Calculations on GeSi7 in P-43m with GFN1-xTB (tight binding) yield a volume of 22.3 Å³ per atom. With r2SCAN, we obtain for MoPtTe₄ in P6̄m2, #187 (remark: doubtful: it includes the strain energy of another functional's geometry) an energy of formation of -0.14 eV per atom. Calculations on Ti₃NbO₈ in P2/m, #10 ((100) in-plane biaxial strain of +1.5%) with rVV10 yield an energy relative to the unstrained cell of 4.312 meV/atom and a mean in-plane stress, positive in tension of 3.857 GPa. Calculations on clinoenstatite (MgSiO3) in P21/c (-1.6% biaxial strain in the (010) plane) with HSEsol yield a theoretical band gap of 6.74 eV. In experiments on unstrained MgSiO3 (enstatite, Pbca), the band gap is 8.8 eV (300 K, normal-incidence specular reflectance). Calculations on Ba₂HfPbO₆ in P4/mmm, #123 (uniaxial [001] strain of +2.4%) with r2SCAN (remark: doubtful) yield a hole mass (harmonic mean over directions) of 0.848 m_e. Calculations on SnGe₃ in P3̄m1, #164 with LDA yield a volume of 24.5 Å³ per atom. Calculations on YGaAl₂N₄ in Cm, #8 with AM05 yield a mean electron mass of 0.24 electron masses. With PBE, we obtain for PbAl₂HfO₆ in P4/mmm, #123 (pressure: 6 GPa) a lattice constant a of 3.685 Å, a lattice constant c of 7.432 Å, a density of 8.813 g/cm³, a mean distance to the nearest neighbour of 1.981 Å and a mean distance from the Pb site to its 12 nearest neighbours of 2.747 Å.